| formula | space group | system | functional | remark | result | lab value |
|---|---|---|---|---|---|---|
| BaNb8O14 | Pbam | - | derived from AMSET without the carriers' screening of phonons (r2SCAN's bands fitted to HSE06's, with spin-orbit coupling), and from the phonons' Boltzmann equation (r2SCAN) | - | peak p-type ZT at 600 K with the lattice thermal conductivity scaled from 300 K 0.056 | - |
| Mn<sub>2</sub>Pd<sub>5</sub>Au<sub>5</sub> | C2/m, No. 12 | - | r2SCAN | - | maximum magnetic moment on an individual atom 4.27 μ_B; magnetisation μ<sub>0M</sub> 0.57 T; magnitude of the spin polarisation P at the Fermi energy 3 %; energy gain of the FM state over the most stable alternative spin configuration 9 meV per magnetic atom | - |
| NaBa<sub>2</sub>O | Cmme, No. 67 | - | r2SCAN+rVV10 | - | polarization-dependent reflectance difference (555 nm) 8 points | - |
| SrCuF<sub>4</sub> | I4/mcm, No. 140 | - | r2SCAN+U | - | shear modulus 27 GPa; Young's modulus 73 GPa | - |
| 3C-SiC | F-43m, No. 216 | - | r2SCAN+rVV10 | - | calculated electronic band gap 1.68 eV | band gap = 2.3 eV (β, sphalerite, 298 K) |
| Ho<sub>7</sub>S<sub>8</sub> | Fm-3m, No. 225 | - | isotropic Eliashberg theory in r2SCAN | - | isotropic Eliashberg T<sub>c</sub> (r2SCAN) 0.3 K | - |
| Cu5O2(AsO4)2 | P-1 | - | Boltzmann equation in r2SCAN+U | without scattering by spins | ratio of κ<sub>ph</sub> along the most conductive direction to that along the least conductive (300 K, Boltzmann equation, r²SCAN+U) 2.62; lattice thermal conductivity along the least conductive direction at 300 K (BTE, r2SCAN+U) 1.58 W/mK; average lattice thermal conductivity at 300 K from the Boltzmann transport equation with r2SCAN+U 2.85 W/mK; orientationally averaged lattice contribution to the thermal conductivity for a crystallite size of 20 nm at 300 K (DFT+U, r2SCAN functional) 1.66 W/mK | - |
| Al5Sb3Te3 | Pmm2 | - | r2SCAN | - | magnetic moment per atom 0.00 Bohr magnetons per atom | - |
| chalcopyrite CuAlSe<sub>2</sub> | - | - | DD-RSH-CAM with spin-orbit coupling | - | offset of the lowest direct gap above the band gap calculated with DD-RSH-CAM 0.00 eV | - |
| Ga<sub>2</sub>AlN<sub>3</sub> | Cmc2<sub>1</sub>, No. 36 | - | r2SCAN | - | CBM effective mass 0.25 m0 | - |
| r-TiAl<sub>2</sub> | - | - | r2SCAN | - | magnetic moment per atom 0.00 Bohr magnetons per atom | - |
| BaMg<sub>2</sub>F<sub>6</sub> | P4/mmm, No. 123 | - | an optimally tuned hybrid (PBE-based, with a spin-orbit correction) | - | calculated E<sub>g</sub>,dir − E<sub>g</sub>,fund (OT hybrid functional) 0.12 eV | - |
| Mg<sub>2</sub>GeO<sub>4</sub> | C2/m, No. 12 | (11-1) face | r2SCAN | - | surface energy γ 0.73 J/m2 | - |
| apatite Ca<sub>5</sub>(PO<sub>4</sub>)<sub>3</sub>F | - | - | DD-RSH-CAM | - | offset of the lowest direct gap above the band gap calculated with DD-RSH-CAM 0.04 eV | - |
| Y5AsTe4 | I4/mmm | - | Eliashberg theory (on r2SCAN's linear response, with PBEsol's spin-orbit correction) | - | Sommerfeld coefficient γ (r2SCAN, SOC-corrected where applicable) 13.84 mJ/(mol K²); r2SCAN superconducting critical temperature from the anisotropic Eliashberg equations with any spin–orbit coupling (SOC) correction applied 0.5 K; electron-phonon coupling constant 0.42; superconducting critical temperature T<sub>c</sub> (isotropic Migdal–Eliashberg, r2SCAN, with any spin–orbit coupling correction) 0.3 K; London magnetic penetration depth of the defect-free crystal (r2SCAN plus any SOC correction) 64 nm; intrinsic coherence length ξ<sub>0</sub> (r²SCAN, SOC-corrected where applicable) 2122 nm | - |
| Zr3ON | R-3 | - | phonons alone in r2SCAN, at 300 K | - | electron mean free path λ at 300 K (r2SCAN, with any SOC correction) 2.5 nm; r2SCAN electron-phonon resistivity at 300 K, SOC-corrected where applicable 78.99 micro-ohm cm | - |